According to r2SCAN+rVV10, a shorted capacitor of polar (Pca21) Hf0.5Zr0.5O2 (001) between V(110) electrodes (8 cation planes thick, ordered alloy, bcc V strained to fit the film, abrupt single-domain model, polarization counted from cubic fluorite, polarized from bottom to top, with one O moved from the film's outermost layer into the electrode at the bottom interface, one per 79 Å², neutral cell, planes counted from the interface that the polarization points away from) (remark: not checked against measurements) has a band shift ΔE in cation layer 7 (defective minus pristine, Fermi levels aligned) of -0.01 eV and a band shift ΔE in cation layer 8 (defective minus pristine, Fermi levels aligned) of -0.01 eV.